Calculated properties

With r2SCAN meta-GGA, we obtain for the (101) surface of ErCoB (Pnma) (no spin) a surface energy of 1.52 J m⁻².